First-principles data

r²SCAN+U predicts that Ta4FeCoO12 in Cmmm, #65 has an elastic constant C11 of 419 GPa, an elastic constant C12 of 29.8 GPa, an elastic constant C13 of 149 GPa, an elastic constant C22 of 408 GPa, an elastic constant C23 of 157 GPa and an elastic constant C33 of 372 GPa.
r²SCAN+rVV10 predicts that Cd(C4H3N2Cl)2(SCN)2 in P-1, #2 has an elastic constant C45 of -1.0 GPa, an elastic constant C46 of -1.8 GPa and an elastic constant C56 of -0.3 GPa.
r2SCAN meta-GGA gives Ir8Rh2Fe in C2/m, #12 an elastic constant C44 of 233 GPa, an elastic constant C55 of 163 GPa, an elastic constant C66 of 233 GPa, an elastic constant C15 of -31.4 GPa, an elastic constant C25 of -1.2 GPa and an elastic constant C35 of 34.9 GPa.
r2SCAN meta-GGA predicts that InV3O9 in C2/c has an elastic constant C46 of 1.9 GPa.
r²SCAN+U predicts that WSrF6 in P-1, #2 has an elastic constant C24 of 3.1 GPa, an elastic constant C25 of -6.9 GPa, an elastic constant C26 of -8.3 GPa, an elastic constant C34 of -17.0 GPa, an elastic constant C35 of -8.3 GPa and an elastic constant C36 of -5.3 GPa.
r2SCAN meta-GGA gives MoAlB4 in Immm an elastic constant C44 of 145 GPa, an elastic constant C55 of 120 GPa and an elastic constant C66 of 185 GPa.
r²SCAN+rVV10 predicts that C5H11IN2OS in P-1, #2 has an elastic constant C11 of 22.2 GPa, an elastic constant C12 of 10.4 GPa, an elastic constant C13 of 12.6 GPa, an elastic constant C22 of 17.6 GPa, an elastic constant C23 of 10.1 GPa and an elastic constant C33 of 13.7 GPa.
r²SCAN+rVV10 gives La4SiSb2 in I-42d, #122 an elastic constant C11 of 106 GPa, an elastic constant C12 of 36.1 GPa, an elastic constant C13 of 21.6 GPa, an elastic constant C33 of 92.8 GPa, an elastic constant C44 of 23.4 GPa and an elastic constant C66 of 28.7 GPa.
r2SCAN meta-GGA gives BaAgS2O8 in P-1, #2 an elastic constant C45 of 1.7 GPa, an elastic constant C46 of -2.4 GPa and an elastic constant C56 of -10.5 GPa.
r2SCAN meta-GGA predicts that Rh2Sc7Se2 in Imm2, #44 has an elastic constant C11 of 141 GPa, an elastic constant C12 of 72.4 GPa, an elastic constant C13 of 65.8 GPa, an elastic constant C22 of 148 GPa, an elastic constant C23 of 62.3 GPa and an elastic constant C33 of 118 GPa.
r2SCAN meta-GGA gives Y4ZnSeS2 in P2/m an elastic constant C46 of 22.4 GPa.
r2SCAN meta-GGA predicts that Cs2KMnC6N6 in P21/c, #14 has an elastic constant C46 of -0.6 GPa.
r2SCAN meta-GGA predicts that SnInHf4 in Cmmm, #65 (remark: elastically unstable) has an elastic constant C11 of 204 GPa, an elastic constant C12 of 90.9 GPa, an elastic constant C13 of 58.6 GPa, an elastic constant C22 of 159 GPa, an elastic constant C23 of 91.6 GPa and an elastic constant C33 of 205 GPa.
r2SCAN meta-GGA predicts that RhMg2Sr in Cmcm, #63 has an elastic constant C44 of 20.0 GPa, an elastic constant C55 of 36.7 GPa and an elastic constant C66 of 25.3 GPa.
r2SCAN meta-GGA gives Y3Mg2Pd3In in Amm2 an elastic constant C44 of 29.3 GPa, an elastic constant C55 of 32.3 GPa and an elastic constant C66 of 35.3 GPa.
r2SCAN meta-GGA gives In5RhCa in P4/mmm, #123 an elastic constant C11 of 120 GPa, an elastic constant C12 of 32.7 GPa, an elastic constant C13 of 43.0 GPa, an elastic constant C33 of 102 GPa, an elastic constant C44 of 36.3 GPa and an elastic constant C66 of 29.9 GPa.
r²SCAN+rVV10 predicts that N2TeS2 in C2/m, #12 has an elastic constant C11 of 67.8 GPa, an elastic constant C12 of 16.6 GPa, an elastic constant C13 of 4.5 GPa, an elastic constant C22 of 67.0 GPa, an elastic constant C23 of 4.9 GPa and an elastic constant C33 of 12.9 GPa.
r²SCAN+rVV10 gives C22H24CuN6O10 in P-1, #2 an elastic constant C24 of 4.1 GPa, an elastic constant C25 of 4.6 GPa, an elastic constant C26 of -1.8 GPa, an elastic constant C34 of 0.8 GPa, an elastic constant C35 of -1.2 GPa and an elastic constant C36 of 1.3 GPa.
r2SCAN meta-GGA predicts that Ba3P4O13 in P1, #1 has an elastic constant C44 of 24.0 GPa, an elastic constant C55 of 23.8 GPa, an elastic constant C66 of 35.5 GPa, an elastic constant C14 of 5.5 GPa, an elastic constant C15 of 0.1 GPa and an elastic constant C16 of 2.6 GPa.
r²SCAN+rVV10 gives Ga5AuTe8 in C2, #5 an elastic constant C11 of 68.0 GPa, an elastic constant C12 of 29.3 GPa, an elastic constant C13 of 13.0 GPa, an elastic constant C22 of 56.3 GPa, an elastic constant C23 of 28.9 GPa and an elastic constant C33 of 68.6 GPa.
r2SCAN meta-GGA gives AlAgMg in Imma, #74 an elastic constant C44 of 53.9 GPa, an elastic constant C55 of 61.6 GPa and an elastic constant C66 of 31.0 GPa.
r²SCAN+rVV10 gives In3BiTe6 in P21/m, #11 an elastic constant C46 of 5.1 GPa.
r2SCAN meta-GGA gives D-type Ho2S3 an elastic constant C44 of 41.6 GPa, an elastic constant C55 of 37.0 GPa, an elastic constant C66 of 26.0 GPa, an elastic constant C15 of -0.3 GPa, an elastic constant C25 of -0.7 GPa and an elastic constant C35 of 1.3 GPa.
r2SCAN meta-GGA gives Al4ZnBa2Si3 in P-4m2, #115 an elastic constant C11 of 93.9 GPa, an elastic constant C12 of 42.7 GPa, an elastic constant C13 of 40.6 GPa, an elastic constant C33 of 108 GPa, an elastic constant C44 of 54.5 GPa and an elastic constant C66 of 40.0 GPa.